Relaxed structures from a DFT study of these cases:
- bulk wurtzite Al0.86Sc0.14N; ordered alloy with zigzag chains of the rarer cation, stress-free
- bulk hcp Co; stress-free
- a shorted capacitor of wurtzite Al0.86Sc0.14N (0001) between Co(0001) electrodes; 8 cation planes thick, ordered alloy with zigzag chains of the rarer cation, hcp Co strained to fit the film, abrupt single-domain model

They can include metastable forms, forms that only their symmetry keeps from distorting, and reference structures, such as a clean host or a free molecule. Many lattices were held, and may come from another functional. Learned potentials proposed many of the starting structures, and made any amorphous part.

A periodic stack of film and electrode (48 Al, 72 Co, 56 N and 8 Sc atoms, net moment 124.9 μB), relaxed in r2SCAN+rVV10 with its third lattice vector free:
184
Lattice="8.3742 0 0 -4.2013 7.2682 0 0.5787 -1.0797 32.4065" pbc="T T T"
Sc 0.003 0.024 0.061
Al 1.838 5.181 0.141
Al 5.375 1.129 0.162
Al 2.48 2.206 0.163
Al -0.561 3.172 0.158
Al 4.893 4.192 0.175
Al -1.03 6.253 0.165
N 5.412 1.119 2.047
N 2.531 2.346 2.049
N -0.524 3.117 2.043
N 1.878 5.233 2.029
N 4.907 4.24 2.057
N -0.954 6.134 2.056
N 8.287 0.015 2.222
Sc 1.942 0.411 2.489
Al 4.284 2.54 2.65
Al 1.248 3.552 2.641
Al -1.676 4.524 2.637
Al 0.742 6.617 2.635
Al 7.176 1.463 2.666
Al 3.628 5.514 2.663
N 7.126 1.57 4.536
N 4.277 2.492 4.536
N 1.22 3.509 4.537
N -1.714 4.578 4.534
N 3.61 5.404 4.535
N 0.742 6.625 4.534
N 2.027 0.435 4.669
Sc 0.035 0.041 5.053
Al 5.41 1.109 5.13
Al 2.503 2.209 5.113
Al -0.553 3.2 5.133
Al 4.892 4.176 5.129
Al 1.849 5.198 5.139
Al -1.038 6.26 5.109
N 5.411 1.105 7.028
N 2.53 2.317 7.001
N -0.519 3.144 7.028
N 4.917 4.225 7.026
N 1.869 5.236 7.027
N -0.983 6.16 6.998
N 8.323 0.025 7.197
Sc 1.953 0.419 7.554
Al 7.179 1.473 7.62
Al 4.292 2.531 7.614
Al 1.253 3.547 7.61
Al -1.678 4.532 7.611
Al 3.637 5.511 7.62
Al 0.73 6.617 7.609
N 7.122 1.571 9.5
N 4.274 2.492 9.505
N 1.226 3.501 9.509
N -1.711 4.585 9.508
N 3.611 5.404 9.501
N 0.732 6.622 9.509
N 2.028 0.435 9.693
Sc 0.017 0.039 10.03
Al 5.408 1.109 10.097
Al 2.51 2.223 10.105
Al -0.551 3.199 10.1
Al 4.894 4.176 10.098
Al 1.849 5.195 10.103
Al -1.031 6.249 10.106
N 5.408 1.104 11.999
N 2.536 2.331 11.982
N -0.517 3.144 11.998
N 4.921 4.222 11.999
N 1.868 5.235 11.996
N -0.974 6.148 11.982
N 8.312 0.021 12.161
Sc 1.954 0.419 12.481
Al 7.178 1.475 12.587
Al 4.293 2.53 12.594
Al 1.253 3.549 12.588
Al -1.677 4.529 12.591
Al 3.636 5.507 12.585
Al 0.733 6.616 12.588
N 7.129 1.575 14.466
N 4.275 2.485 14.491
N 1.227 3.499 14.494
N -1.714 4.588 14.494
N 3.612 5.401 14.466
N 0.734 6.621 14.495
N 2.042 0.436 14.586
Sc 0.048 0.043 14.967
Al 5.424 1.109 15.069
Al 2.503 2.193 15.079
Al -0.555 3.201 15.073
Al 4.886 4.173 15.069
Al 1.855 5.196 15.072
Al -1.046 6.271 15.081
N 5.432 1.108 16.983
N 2.515 2.286 16.965
N -0.525 3.14 16.987
N 4.904 4.216 16.983
N 1.871 5.237 16.98
N -1.004 6.178 16.968
N 8.328 0.012 17.06
Al 7.209 1.438 17.602
Al 4.281 2.52 17.597
Al 1.251 3.547 17.577
Al -1.682 4.531 17.599
Al 3.646 5.53 17.577
Al 0.726 6.626 17.574
Sc 1.912 0.407 17.655
Co 1.915 5.302 19.853
Co 4.033 6.548 19.949
Co 6.102 0.479 19.959
Co -0.153 1.677 20.026
Co 4.008 1.669 20.026
Co 1.929 2.852 19.981
Co 6.113 2.883 19.993
Co -0.186 4.09 19.969
Co 4.034 4.09 19.958
Co -2.263 5.319 20.026
Co -0.203 6.531 19.994
Co 1.939 0.464 20.212
Co 1.231 4.108 21.919
Co 3.308 5.306 21.904
Co 1.232 6.51 21.92
Co 7.509 0.466 21.954
Co 1.226 1.701 22.042
Co 5.429 1.669 21.963
Co -0.865 2.894 21.965
Co 3.33 2.886 21.971
Co 5.409 4.084 21.963
Co -0.871 5.302 21.972
Co -2.998 6.497 22.035
Co 3.355 0.45 22.051
Co -0.17 4.093 24.044
Co 4.022 4.118 24.03
Co 1.917 5.318 24.026
Co 4.033 -0.752 24.063
Co 8.203 -0.732 24.055
Co 1.934 0.469 24.079
Co 6.111 0.466 24.053
Co -0.177 1.675 24.068
Co 4.028 1.685 24.063
Co 1.928 2.897 24.05
Co 6.111 2.887 24.052
Co -2.256 5.317 24.056
Co 1.226 -0.758 26.043
Co 5.423 -0.732 26.046
Co 1.223 1.672 26.037
Co 3.326 2.887 26.012
Co 1.225 4.109 26.021
Co 5.428 4.095 26.027
Co -0.86 5.316 26.049
Co 3.313 5.31 26.011
Co 3.328 0.469 26.052
Co 7.511 0.467 26.069
Co 5.429 1.68 26.068
Co -0.863 2.893 26.061
Co 1.917 2.879 28.029
Co 4.026 4.103 28.009
Co 8.196 -0.752 28.119
Co 4.005 -0.732 28.142
Co 1.918 0.432 28.1
Co 4.015 1.681 28.121
Co -0.172 4.116 28.112
Co -2.238 5.33 28.101
Co 1.903 5.332 28.061
Co 6.115 0.473 28.204
Co -0.183 1.701 28.162
Co 6.095 2.909 28.174
Co 2.692 4.111 29.898
Co 2.504 1.695 30.021
Co 4.752 5.205 30
Co 0.481 0.411 30.054
Co 4.647 0.542 30.11
Co 0.599 2.941 30.1
Co -1.483 4.085 30.132
Co 0.588 5.374 30.067
Co 6.813 -0.753 30.229
Co 6.864 1.677 30.206
Co 4.677 2.842 30.182
Co 2.596 -0.738 30.272
N 7.662 0.495 31.827
N 4.172 4.281 31.815
N 4.828 1.436 31.989
N 1.777 2.41 31.95
N 1.332 5.557 31.999
N -1.136 3.489 32.051
N 2.587 -0.66 32.371
